Calculated properties

compound & symmetry & method & elastic stiffness C11 [GPa] & elastic stiffness C12 [GPa] & elastic stiffness C13 [GPa] & elastic stiffness C33 [GPa] & elastic stiffness C44 [GPa] \\
\hline
ScNiAl & P6̄2m & r2SCAN & 159 & 86.4 & 113 & 118 & 74.5 \\